Simulation summary

| Compound | Space group | Theory | Result |
|---|---|---|---|
| Y3Li2Ag | P4/mmm | r2SCAN meta-GGA | phonon-limited in-plane resistivity ρab at 300 K 25.07 uOhm cm; c-axis ρe-ph at 300 K 40.90 uOhm cm; electron-phonon interaction constant lambda 0.326; average distance an electron travels between collisions at 300 K 5.638 nm |
| calcium sulfate | Pmn21, orthorhombic | DD-r2SCANH | calculated energy band gap 10.3 eV |